DFT results

With r2SCAN molecular dynamics, we obtain for a knocked-on oxygen atom in ZnGaInO₄ (layered structure with Ga/Zn ordering, lattice parameters b < a < c, bonded to 1 Ga and 3 In, 182-atom cell, 0 K, knock-on direction [-1 0.49 -0.37], 60° away from the nearest bond direction, path passing 0.8 Å from the Zn atom 3.7 Å ahead, one trajectory after a 20.6 eV recoil) (remark: may be off, as a trajectory didn't conserve energy well) a recoil atom kinetic energy after 2.85 fs of 19.73 eV, a recoil atom kinetic energy after 4.29 fs of 18.75 eV, a recoil atom kinetic energy after 5.74 fs of 17.66 eV, a recoil atom kinetic energy after 8.75 fs of 15.14 eV, a recoil atom kinetic energy after 12.84 fs of 11.78 eV and a recoil atom kinetic energy after 18.42 fs of 7.60 eV.
Calculations on a knocked-on boron atom in BN (hexagonal BN structure, atom with 3 N neighbours, 192 atoms at 0 K, lattice from r2SCAN+rVV10, recoil direction [-1 0.31 0.69 0.57] (47° from a bond), passing 0.8 Å from the N atom 4.0 Å along the path, one run with a 42.8 eV recoil) with r2SCAN molecular dynamics yield a recoil atom kinetic energy after 257.78 fs of 0.33 eV.